First-principles data

r2SCAN+rVV10 gives a vacuum-separated Hf0.5Zr0.5O2 (110) slab containing 8 cation layers and constructed from the monoclinic structure (space group P21/c) (Hf and Zr in alternate planes, with 1 HF taken up on each face per 38 Å² cell) (remark: not checked against measurements; sensitive to the arrangement of H) an absolute difference in E_vac between the top and bottom surfaces of 0.08 eV and a change in ionization potential relative to the bare film (from the bulk VBM, averaged over both surfaces) of 1.57 eV.
r2SCAN on r2SCAN+rVV10 geometries predicts that a vacuum-separated ZrO2 (100) slab containing 8 cation planes and constructed from the tetragonal structure (space group P42/nmc) (indexed on a 3.6 × 3.6 × 5.2 Å cell, with 3 × (O added as a peroxide) on each face per 37 Å² cell) (remark: not checked against measurements; it may have no barrier to the lower form; only metastable) has an absolute difference in E_vac between the top and bottom surfaces of 0.40 eV.
PBEsol on r2SCAN+rVV10 geometries predicts that an antipolar o-HfO2 (210) film (Pbca, freestanding, 3 cation layers thick) (indexed on a 10.0 × 5.2 × 5.0 Å cell, bare) (remark: not checked against measurements; it may have no barrier to the lower form; only metastable) has an absolute difference in E_vac between the top and bottom surfaces of 0.26 eV.